DFT results

Crystal  Space group  System  Functional  Calculated lowest direct band-gap energy E_dir [eV]  Median of the energy distribution of optical transitions [eV]
tetragonal MgSnS2  No. 129  using the MgSnSe2 cell parameters  HSE  1.728  4.129